Computed values

rev-vdW-DF2 predicts that the reaction Ru(C6H6)(chd)* → Ru(cyclo[CCHCHCHCHCH])(chd)* + H* on Ru(0001) precovered with 1.3 C6H6 per nm² (1.59 nm² cell, chd: 1,3-cyclohexadiene) (remark: the barrier may be too high, as the path starts above the reactants' lowest state) has a C-H distance in the transition state (breaking bond) of 1.49 Å, a magnitude of the transition state's imaginary frequency (rigid slab) of 740 cm-1, a net Bader charge on the adsorbate in the transition state of -0.31 e and a zero-point correction to the forward barrier of -0.12 eV.